KBiO3 (space group Pn-3), neutral K vacancy (3-fold site), 60-atom cell / HISS / total spin magnetic moment of the cell: 1 Bohr magnetons / maximum atom-resolved spin moment: 0.124 Bohr magnetons
Bi3Se4 (space group R-3m), Ti substituting for Bi (site 1 of 2), 1 in 12 / rVV10 / substitutional energy: -0.78 eV
NaTaOCl4 (space group C2/m), sheet, 2 layers / MVS (remark: doubtful: the cells may differ in a second way, such as a distortion that only some of them made, so their differences needn't come from the stated change) / hole effective mass m_h* harmonically averaged over directions: 1.936 m0
stannite-type Cu2HgSnTe4, Co dopant on a Sn site, substitution level 1/4 / DFT-r2SCAN / substitutional energy: 0.85 eV
In6Se7S (space group C2/m, monoclinic), closely spaced dopants / PET-OMAD-S (machine-learned potential) (remark: doubtful: it includes the strain energy of another functional's geometry) / pair interaction energy (negative = attractive): -0.004 eV
Ag2SnTiS4 (space group Pmn2_1, orthorhombic), Li dopant on a Sn site, substitution level 1/4 / r²SCAN+rVV10 / substitutional energy: -1.33 eV
ZrPd6Bi (space group P4/mmm, tetragonal), Pb dopant on a Bi site, substitution level 1/4 / vdW-DF-cx / density of states within about 0.4 eV of the Fermi energy: 0.387 states/eV per atom
NbWTi4Si2C8 (space group Pm, monoclinic) / r²SCAN+SOC / calculated electronic band gap: 0.00 eV